According to LDA, the (101) surface of VSb2 (I4/mcm) (4.2 Å film) has a computed band gap of 0.00 eV.